First-principles data

* Hf3AlN2 in P63/mmc, neutral Hf-on-Al antisite, 48-atom cell, from the pure elements: DFT (PBEsol) ΔE$_f$ 0.66 eV
* orthorhombic ZrIrAs in Imm2, No. 44, point defect v$_{Zr}$ (q = 0) (16-fold site), 24 atoms per supercell: MS0 D(E) averaged from about 0.4 eV below to about 0.4 eV above E$_F$ 0.487 states/eV per atom
* tetragonal PdNiCu in I4mm, No. 107, (110) surface, 3.7-Å-thick slab: hybrid DFT (HSE06) (remark: doubtful: it includes the strain energy of another functional's geometry) E$_{surf}$ 1.31 J/m²
* CsO4Br in I41/amd, neutral Br vacancy, 24-atom cell: hybrid DFT (HSE06) calculated largest spacing between adjacent energy levels near the Fermi level 1.967 eV, calculated energy separation between the highest filled and lowest empty states 1.624 eV
* Rh$_3$Ni$_4$, (001)-oriented film, ~12 Å thick ({100} of the parent cubic lattice), outermost Rh replaced by Co: DFT (PBEsol) calculated energy band gap 0.00 eV
* monoclinic ordered PbSn$_3$Se$_{3.5}$S$_{0.5}$ in Cm, No. 8: DFT-LDA effective mass of electrons 0.20 m_0
* monoclinic Nb$_3$Rh$_7$ in C2/m, No. 12, (100) surface, 6.9-Å-thick slab: DFT-LDA workfunction 4.27 eV
* tetragonal Ti$_2$TaBi in P4/mmm, No. 123, (110) surface, 12.3-Å-thick slab: DFT (r2SCAN) mean nearest-neighbour distance 2.800 Å, slab thickness between the outermost nuclei 10.85 Å, closest atom–atom distance 2.665 Å
* Sc3AgAl3Ge2 in P31m: AM05 D(E) averaged from about 0.4 eV below to about 0.4 eV above E$_F$ 0.503 states/eV per atom
* tetragonal Mg$_2$NiAg in P4/mmm, No. 123, point defect Zn$_{Ag}$, substitution level 1/8: DFT (PBEsol) D(E) averaged from about 0.4 eV below to about 0.4 eV above E$_F$ 0.419 states/eV per atom
* hexagonal CaAg$_2$In in P6$_3$/mmc, No. 194, (10-10) surface, 12.3-Å-thick slab: r2SCAN+D4 E$_{surf}$ 1.06 J/m²
* rhombohedral Co$_3$Ge$_2$ in R-3m, No. 166, (10-11) surface, 4.2-Å-thick slab: MACE-MPA-0 (machine-learned potential) E$_{surf}$ 1.41 J/m²
* orthorhombic ScAsTe in Pnma, No. 62, (010) surface, 7.8-Å-thick slab: WC E$_{vac}$ − E$_{CBM}$ 4.30 eV
* trigonal LaScNi$_2$Sn$_2$ in P-3m1, No. 164, (10-10) surface, 11.5-Å-thick slab: DFT (r2SCAN) mean nearest-neighbour distance 2.693 Å, slab thickness between the outermost nuclei 10.50 Å, closest atom–atom distance 2.471 Å
* MgLa2Zn3Al4 in P-4m2: PBEsol+D3(BJ) D(E) averaged from about 0.4 eV below to about 0.4 eV above E$_F$ 0.342 states/eV per atom
* hexagonal Sc$_3$As$_2$Te in P6$_3$/mmc, No. 194, point defect Br$_{Te}$, substitution level 1/8: DFT (PBEsol) substitution energy E$_{sub}$ 0.09 eV
* monoclinic ordered Sb$_2$S$_{1.5}$Se$_{0.5}$Te in Cm, No. 8, point defect Bi$_{Sb}$ (next to 6 Te), substitution level 1/12: HSE06+D3(BJ) calculated largest spacing between adjacent energy levels near the Fermi level 0.535 eV, calculated energy separation between the highest filled and lowest empty states 0.535 eV
* tetragonal ordered Si$_{0.5}$Ge$_{0.5}$S$_2$ in I4$_1$/a, No. 88: DFT-LDA (remark: doubtful: it includes the strain energy of another functional's geometry) energy of mixing ΔE$_{mix}$ (reference states: GeS$_2$ and SiS$_2$, both in space group P42/nmc) -3.890 meV atom⁻¹
* trigonal Rh$_2$Pt in P-3m1, No. 164, point defect Ir$_{Pt}$, substitution level 1/9: hybrid DFT (HSE06) substitution energy E$_{sub}$ 0.14 eV
* trigonal YTlGeBr$_6$ in P312, No. 149, (11-20) surface, 7.2-Å-thick slab: mBEEF E$_{vac}$ − E$_{VBM}$ 7.25 eV
* BaLa2PdO5 in P4/mbm, P substituting for O (6-fold site), 1 in 20: r2SCAN+D3(BJ)-ATM net spin magnetic moment per cell 1 μB, largest local magnetic moment (spin contribution) 0.307 μB
* C54 TiSi$_2$, point defect Rh$_{Ti}$, x_Rh = 25%: PBEsol+DMFT largest persistent d-electron local moment in the paramagnet 0.000 μB, largest instantaneous d-electron local moment 1.646 μB
* monoclinic BaSrCuSi$_2$O$_7$ in P2$_1$, No. 4: DFT (PBEsol) formation energy per atom -2.62 eV/atom
* PuGa6 in P4/nbm, Pb substituting for Ga (5-fold site), 1 in 24: DFT (r2SCAN) (remark: not the ground state) D(E) averaged from about 0.4 eV below to about 0.4 eV above E$_F$ 0.546 states/eV per atom, spin polarization near the Fermi level 53.90 %, net spin magnetic moment per cell 22.01 μB, largest local magnetic moment (spin contribution) 5.094 μB
* monoclinic Y$_2$IrNi in P2$_1$/m, No. 11, (010) surface, 4.1-Å-thick slab: DFT (r2SCAN) E$_{surf}$ 1.46 J/m²
* trigonal Mg$_2$SiO$_4$ in P-3m1, No. 164, point defect Bi$_{Si}$, substitution level 1/6: DFT (PBEsol) substitution energy E$_{sub}$ 7.66 eV
* tetragonal ordered Mg$_{1.5}$Zn$_{0.5}$ScAu in P-4m2, No. 115, point defect Zn$_{Au}$ (q = 0) (14-fold site), 32 atoms per supercell: DFT (r2SCAN) average outward relaxation of the first-neighbor shell around the defect 0.005 Å, displacement d$_{max}$ of the most displaced host atom 0.043 Å
* Sr3In7Ga4 in P-1, Hg substituting for In (5-fold site), 1 in 14: DFT (PBEsol) D(E) averaged from about 0.4 eV below to about 0.4 eV above E$_F$ 0.372 states/eV per atom
* rhombohedral KYTe$_2$ in R-3m, No. 166, (10-10) surface, 7.7-Å-thick slab: SCAN+rVV10 E$_{vac}$ − E$_{CBM}$ 3.94 eV
* tetragonal YCo$_2$Ga$_2$ in I4/mmm, No. 139: MACE-MPA-0 (machine-learned potential) atomic volume 16.4 Å³/atom
* K4BeP2 in R-3m: r2SCAN+D3(BJ)-ATM formation energy per atom -0.52 eV/atom
* tetragonal Pt$_7$SnSb$_2$ in I4/mmm, No. 139, (100) surface, 4.0-Å-thick slab: DFT (PBEsol) workfunction 5.11 eV